First-principles data

MoS$_{2}$ multilayer of 6 layers in AbA CaC AbA CaC AbA BcB order, stacking notation starts at the bottom, capitals mark anions by rev-vdW-DF2 (remark: not checked against measurements) -> mean electrostatic potential at the atomic positions in layer 2 referenced to that in layer 1 (bottom layer counted first) 70.4 mV, mean electrostatic potential at the atomic positions in layer 3 referenced to that in layer 2 (bottom layer counted first) -60.4 mV, mean electrostatic potential at the atomic positions in layer 4 referenced to that in layer 3 (bottom layer counted first) 60.6 mV, mean electrostatic potential at the atomic positions in layer 5 referenced to that in layer 4 (bottom layer counted first) -62.4 mV, mean electrostatic potential at the atomic positions in layer 6 referenced to that in layer 5 (bottom layer counted first) -71.6 mV
6-layer WSe$_{2}$ stack with AbA CaC AbA BcB CaC AbA stacking, stacking notation starts at the bottom, capitals mark anions by optB86b-vdW (remark: not checked against measurements) -> mean electrostatic potential at the atomic positions in layer 2 referenced to that in layer 1 (bottom layer counted first) 57.3 mV, mean electrostatic potential at the atomic positions in layer 3 referenced to that in layer 2 (bottom layer counted first) -49.4 mV, mean electrostatic potential at the atomic positions in layer 4 referenced to that in layer 3 (bottom layer counted first) -50.7 mV, mean electrostatic potential at the atomic positions in layer 5 referenced to that in layer 4 (bottom layer counted first) -50.8 mV, mean electrostatic potential at the atomic positions in layer 6 referenced to that in layer 5 (bottom layer counted first) -58.5 mV
a 6-layer stack of BN in Ab Bc Ca Ab Ca Ab stacking, sites lettered from the bottom, anions in capitals by r2SCAN+rVV10 (remark: not checked against measurements) -> mean electrostatic potential at the atomic positions in layer 2 referenced to that in layer 1 (bottom layer counted first) 143.3 mV, interlayer charge transfer (electrons moving from layer 1 up to layer 2) -3.27 ×10¹² cm⁻², mean electrostatic potential at the atomic positions in layer 3 referenced to that in layer 2 (bottom layer counted first) 126.6 mV, interlayer charge transfer (electrons moving from layer 2 up to layer 3) -3.22 ×10¹² cm⁻², mean electrostatic potential at the atomic positions in layer 4 referenced to that in layer 3 (bottom layer counted first) 120.9 mV, interlayer charge transfer (electrons moving from layer 3 up to layer 4) -3.25 ×10¹² cm⁻²
4-layer GaSe with AbbA BccB CbbC AccA stacking, stacking notation starts at the bottom, capitals mark anions by rev-vdW-DF2 (remark: not checked against measurements) -> mean electrostatic potential at the atomic positions in layer 2 referenced to that in layer 1 (bottom layer counted first) -13.4 mV, mean electrostatic potential at the atomic positions in layer 3 referenced to that in layer 2 (bottom layer counted first) 0.0 mV, mean electrostatic potential at the atomic positions in layer 4 referenced to that in layer 3 (bottom layer counted first) 13.4 mV
4-layer GaS stack with AbbA BaaB AbbA BaaB stacking, stacking notation starts at the bottom, capitals mark anions by rev-vdW-DF2 (remark: not checked against measurements) -> mean electrostatic potential at the atomic positions in layer 2 referenced to that in layer 1 (bottom layer counted first) 7.9 mV, mean electrostatic potential at the atomic positions in layer 3 referenced to that in layer 2 (bottom layer counted first) 0.0 mV, mean electrostatic potential at the atomic positions in layer 4 referenced to that in layer 3 (bottom layer counted first) -7.9 mV
a 5-layer stack of H-MoTe2 in AbA BcB CaC BcB AbA stacking, sites lettered from the bottom, anions in capitals by optB86b-vdW (remark: not checked against measurements) -> mean electrostatic potential at the atomic positions in layer 2 referenced to that in layer 1 (bottom layer counted first) -46.8 mV, mean electrostatic potential at the atomic positions in layer 3 referenced to that in layer 2 (bottom layer counted first) -52.8 mV, mean electrostatic potential at the atomic positions in layer 4 referenced to that in layer 3 (bottom layer counted first) 52.8 mV, mean electrostatic potential at the atomic positions in layer 5 referenced to that in layer 4 (bottom layer counted first) 46.8 mV
a 6-layer stack of WS2 in AbA CaC AbA BcB CaC AbA stacking, sites lettered from the bottom, anions in capitals by HSE06 on r2SCAN+rVV10 geometries (remark: not checked against measurements) -> mean electrostatic potential at the atomic positions in layer 2 referenced to that in layer 1 (bottom layer counted first) 54.0 mV, mean electrostatic potential at the atomic positions in layer 3 referenced to that in layer 2 (bottom layer counted first) -48.9 mV, mean electrostatic potential at the atomic positions in layer 4 referenced to that in layer 3 (bottom layer counted first) -49.6 mV, mean electrostatic potential at the atomic positions in layer 5 referenced to that in layer 4 (bottom layer counted first) -49.7 mV, mean electrostatic potential at the atomic positions in layer 6 referenced to that in layer 5 (bottom layer counted first) -54.3 mV